Simulation summary

According to r2SCAN, NaNi2S2 (P-3m1) has an atomic volume of 16 Å^3/atom.